Calculations on tetragonal titanium nickel silicide TiNi2Si2 (P4/mbm, #127) with PET-OMat-S (machine-learned potential) (remark: without LO-TO splitting) yield a maximum zone-center phonon frequency (no LO-TO splitting) of 379 1/cm. Calculations on monoclinic Al2SSe2 (Cc, #9) (using the Ga2SSe2 cell parameters) with HSE06+BSE yield an index of refraction n at a wavelength of 589 nm accounting for electron-hole attraction of 2.547. With Stillinger-Weber (force field), we obtain for orthorhombic CdHg2ZnTeS3 (Amm2, #38) (applied [010]–[001] shear of +6.75%) (remark: without LO-TO splitting) a maximum zone-center phonon frequency (no LO-TO splitting) of 404 1/cm. Calculations on Al5P3Sb2 (R3m) (-4.5% biaxial strain in the (10-10) plane) with r²SCAN+D3(BJ) yield an energy difference ΔE with respect to the unstrained lattice of 47.32 meV/atom and an average in-plane stress (σ_xx + σ_yy)/2 (tensile > 0) of -7.239 GPa. Calculations on B3N2P (I-4m2) with PBEsol yield an ε_s of 9.8. With r2SCAN, we obtain for orthorhombic yttrium copper tin sulfide YCuSnS3 (Ama2, #40) a formation energy per atom of -1.23 eV per atom. Calculations on AgSnF6 (P-1) (-1.5% biaxial strain in the (001) plane) with r2SCAN yield a lowest zone-center optical phonon frequency (negative if imaginary) of 85.65 1/cm. With AM05, we obtain for monoclinic Sr6STeSe4 (C2/m, #12) (remark: doubtful) an electron effective mass of 0.39 m0. With PBEsol, we obtain for tetragonal Ta-Mo compound TaMo7 (P4/mmm, #123) an elastic stiffness coefficient c33 of 472.5 GPa, an elastic stiffness coefficient c44 of 103.2 GPa, a Poisson's ratio ν_H in the Hill approximation of 0.304, a polycrystalline longitudinal sound velocity of 6.188 km s⁻¹, a speed of sound (shear waves, polycrystal) of 3.286 km s⁻¹ and a Debye temperature from elastic constants of 437.7 K. Calculations on BeSiP2 (I-42d) with r2SCAN yield a unit-cell edge length a of 5.115 Å, a lattice constant c of 10.19 Å, a density of 2.466 g/cc and an average distance from each atom to its closest neighbor of 2.194 Å. With r2SCAN, we obtain for antifluorite Be2Si a calculated electronic band gap of 0.00 eV. Calculations on TlSe-type InGaTe2 (biaxially strained by -2% in the (110) plane) with PBEsol (remark: without LO-TO splitting) yield a maximum zone-center phonon frequency (no LO-TO splitting) of 223 1/cm. Calculations on Y2LaInO (P4/mmm) with PBEsol yield an electronic density of states near the Fermi level (within about 0.2 eV) of 0.596 states/eV per atom, a G_H of 45.08 GPa, a Hill-averaged Young's modulus of 114.3 GPa, an elastic stiffness coefficient c11 of 141.1 GPa, an elastic stiffness coefficient c12 of 68.61 GPa and an elastic stiffness coefficient c13 of 41.20 GPa. With HSE06, we obtain for MnNb2O6 (C2/m) a total magnetic moment per atom of 0.56 μB/atom. Calculations on triclinic ZnCd3As4P4 (P1, #1) with PBEsol yield a formation energy per atom of -0.06 eV per atom. With PET-MAD-S 1.6 (machine-learned potential), we obtain for chalcopyrite LiGaSe2 a G_H of 18.39 GPa, a Hill-averaged Young's modulus of 47.43 GPa, an elastic stiffness coefficient c11 of 52.49 GPa, an elastic stiffness coefficient c12 of 25.19 GPa, an elastic stiffness coefficient c13 of 32.30 GPa and an elastic stiffness coefficient c33 of 55.12 GPa.